Calculated properties

Compound  Method  Remark  Separated-electrode WF [eV]  Work of separation with slabs frozen at the interface geometry [J m-2]
HfSi electrode on amorphous HfSiO4  r2SCAN  a learned potential made the glass  3.593  1.649